Simulation summary

compound & space group & functional & formation energy per atom [eV atom⁻¹] \\
\hline
CuFe2Se4 & No. 12 & DFT-HSE06 & -0.29 \\
Al3SbAs2 & No. 164 & DFT-PBEsol & -0.16 \\